DFT results

* C54 TiGe2 (Fddd): DFT-LDA near-Fermi-level density of states (DOS, window half-width ≈ 0.2 eV) 0.350 states/eV per atom
* CaAg2 (P6/mmm): MS2 near-Fermi-level density of states (DOS, window half-width ≈ 0.2 eV) 0.363 states/eV per atom, average Fermi velocity 8.551 10⁵ m/s